Calculated properties

Crystal & Space group & System & Theory & Remark & Magnetization M [μB per atom] & lab value \\
\hline
trigonal Bi$_{3}$NiO$_{6}$ & P31c & - & PBE+U & - & 0.30 & - \\
monoclinic VCuI$_{2}$H & P2/m & at the lattice parameters of VCuI$_{2}$F & PBEsol & - & 0.00 & - \\
trigonal SbVS$_{4}$ & P3m1 & under biaxial strain of -3% in the (0001) plane & r²SCAN & - & 0.17 & - \\
Co5Pd3Pb2Ge2 & Pmm2 & at 4.5 GPa & PBE & - & 0.21 & - \\
L12 Fe$_{3}$Pt & - & - & PBE & - & 2.13 & saturation moment per atom 2.2 μB (Cu3Au (L1_2) type, ordered, extrapolated to 0 K, magnetization) \\
tetragonal Sr$_{2}$SbVO$_{6}$ & P4/mmm & - & r2SCAN+rVV10 & - & 0.17 & - \\
orthorhombic Co$_{3}$Ni$_{2}$Ge$_{2}$Si$_{3}$ & Cmmm & - & PBE & - & 0.14 & - \\
H4MnO2BrCl & Cm & - & PBE & - & 0.56 & - \\
Zn4VN4 & P-43m & at 10 GPa & HSE06 & - & 0.11 & - \\
cubic FeNiO$_{2}$ & Fd-3m & - & PBE & not the ground state & 1.06 & - \\
orthorhombic RuCoPtNi & Pmm2 & at the lattice parameters of FeCoPtNi & PBEsol & doubtful & 0.27 & - \\
C14 Laves phase TiFe2 & P63/mmc & -1.5% biaxial strain in the (0001) plane & AM05 & - & 0.33 & - \\